First-principles data

| formula | space group | case | observed | theory | remark | result |
|---|---|---|---|---|---|---|
| hexagonal Te1 Zn1 | P6422, no. 181 | - | Te1 Zn1 (phase not stated): band gap 2.26 eV (300 K, direct; zincblende and wurtzite not distinguished) | DFT (LDA) | - | computed bandgap energy 0.58 eV |
| cubic As1 F6 Li1 | Fm-3m, no. 225 | - | - | hybrid DFT (HSE06) | - | lowest zone-center optical phonon frequency (negative if imaginary) -40.73 cm⁻¹ |
| orthorhombic In2 N4 Sc1 Y1 | Cmmm, no. 65 | - | - | MACE-MPA-0 (machine-learned potential) | - | K0 170 GPa |
| cubic Cu1 W3 | Pm-3n, no. 223 | - | - | DFT (r2SCAN) | - | K0 283 GPa |
| MgScTa | I4mm | - | - | TM | - | density of states within about 0.2 eV of the Fermi energy 0.535 states/eV per atom; Fermi velocity averaged over the Fermi surface 2.439 10⁵ m/s; Drude plasma energy ħω_p averaged over directions 2.568 eV; in-plane Drude plasma frequency 2.888 eV; c-axis unscreened plasma energy 1.762 eV; ρ × λ (directional average) 24.44 10⁻¹⁶ Ω m² |
| F | I4/m | at 2 GPa | - | PET-OMat-S+D3(BJ) (machine-learned potential) | - | mean atomic volume 13.8 A^3/atom |
| orthorhombic Cd1 Mn1 S2 | Pmm2, no. 25 | - | - | DFT (r2SCAN) | not the ground state; without LO-TO splitting | highest Γ-point phonon frequency 314 cm⁻¹ |
| trigonal Ca1 Sc2 Te3 | P-3m1, no. 164 | - | - | DFT-PBEsol | - | formation energy -1.32 eV per atom |